Computed values

V4Pd2C3 (space group No. 164); DFT-r2SCAN; atomic volume 10.9 A^3/atom
BaCuScTe3 (space group No. 63); DFT-r2SCAN; atomic volume 29.6 A^3/atom